Simulation summary

Crystal; Space group; System; Method; Result
IrAuSb4; P21/c; 197Au Mössbauer parameters; r2SCAN meta-GGA; "Au Mössbauer ΔEQ -0.46 mm/s; electric field gradient Vzz at Au -4.05 ×10²¹ V/m²; asymmetry parameter of the electric field gradient at Au 0.68"
BiAuF8; P21/m; 197Au Mössbauer parameters; r2SCAN+rVV10; "Au Mössbauer ΔEQ 0.48 mm/s; electric field gradient Vzz at Au 4.19 ×10²¹ V/m²; asymmetry parameter of the electric field gradient at Au 0.66"
Ca2Au2Bi; P4/mbm; 197Au Mössbauer parameters; r2SCAN+rVV10; "Au Mössbauer ΔEQ 2.23 mm/s; electric field gradient Vzz at Au 19.2 ×10²¹ V/m²; asymmetry parameter of the electric field gradient at Au 0.78"
Mg6AuZn2; P-3m1; 197Au Mössbauer parameters; r2SCAN meta-GGA; "Au Mössbauer ΔEQ 0.47 mm/s; electric field gradient Vzz at Au 4.44 ×10²¹ V/m²; asymmetry parameter of the electric field gradient at Au 0.00"
Zr12IrIn3; P4/mmm; 193Ir Mössbauer parameters; r2SCAN meta-GGA; "Ir Mössbauer ΔEQ 1.15 mm/s; electric field gradient Vzz at Ir 7.45 ×10²¹ V/m²; asymmetry parameter of the electric field gradient at Ir 0.00"
AuGeP; C2; 197Au Mössbauer parameters; r2SCAN meta-GGA; "Au Mössbauer ΔEQ 5.28 mm/s; electric field gradient Vzz at Au 49.7 ×10²¹ V/m²; asymmetry parameter of the electric field gradient at Au 0.10"
CoIr3; P63/mmc; 193Ir Mössbauer parameters; r2SCAN meta-GGA; "Ir Mössbauer ΔEQ 0.26 mm/s; electric field gradient Vzz at Ir 1.61 ×10²¹ V/m²; asymmetry parameter of the electric field gradient at Ir 0.45"
Ni6IrZn2; C2/m; 193Ir Mössbauer parameters; r2SCAN meta-GGA; "Ir Mössbauer ΔEQ 0.74 mm/s; electric field gradient Vzz at Ir 4.77 ×10²¹ V/m²; asymmetry parameter of the electric field gradient at Ir 0.21"